- L11 NiCu: DFT-PBEsol (remark: doubtful) density of states within about 0.2 eV of the Fermi level 0.855 states/eV per atom